Computed values

amorphous form of InGaZnO₄, O atom (bonded to 2 In, 1 Ga and 1 Zn; 3.16 Å from the defect) at an O vacancy holding two H (charge 0; as two H on metals; the missing O was bonded to 1 Ga and 3 Zn; nearest metals Zn at 1.7 Å, Zn at 1.9 Å, Zn at 2.5 Å, Ga at 3.1 Å and In at 3.4 Å); HSE06 on r2SCAN geometries (remark: such values missed their lab check; a learned potential made the glass); nuclear quadrupole coupling constant C_Q of ¹⁷O: 2.95 MHz